PrAuSn (P63/mmc): theory against experiment

### Lattice constant c
| source | value | notes |
|---|---|---|
| GGA-PBE | 7.984 Å | calculated |
| measured | 7.64 Å | CaIn2 type, X-ray powder diffraction |

### Lattice constant a
| source | value | notes |
|---|---|---|
| GGA-PBE | 4.755 Å | calculated |
| measured | 4.71 Å | CaIn2 type, X-ray powder diffraction |